* CHC(C)O on Ir(100): rev-vdW-DF2 (remark: this method missed its lab check) formation energy (against CH4(g), H2O(g) and H2(g)) 3.55 eV